Task: estimate the PBEsol on r²SCAN geometries result for Li on Ta's site in TaN [P-62m] (the lowest of the inequivalent sites) (remark: not checked against measurements; may not be converged with the cell's size).
Answer: solution energy of Li relative to bulk Li and bulk Ta 0.80 eV

Q: What does r2SCAN give for a carbon–yttrium defect pair (C(Al)–Y(Al)) in α-alumina [R-3c, No. 167] (charge -1, C1 symmetry, further mode above the host's phonon bands: the highest of 2, largest on an O with 2 Al and 1 Y as neighbours) (remark: the structure may be metastable in r2SCAN)?
A: The harmonic frequency is 938 cm⁻¹.